Simulation summary

SrAs2O6 (space group P63/mcm) | r2SCAN | modulus of rigidity (G) 63 GPa | Young's modulus E 161 GPa
PrBr2Cl (space group P21/m) | r2SCAN+rVV10 | energy separation to the next conduction band at the CBM 0.28 eV | smallest energy separation to the next band among states near the valence band maximum 0.06 eV | smallest principal effective mass of holes 1.74 m_0 | mh* along the heaviest direction 5.37 m_0 | abs(Ev↑ − Ev↓) 0.00 eV | splitting between the top two valence bands at the VBM 0.49 eV